{"formula": "Ti2W5", "sg": "Fmmm", "case": "-2.25% isotropic strain within the (001) plane", "xc": "DFT-r2SCAN", "longest Ti bond length in the first coordination shell [Å]": 2.775, "out-of-plane strain normal to (001) [%]": 1.968}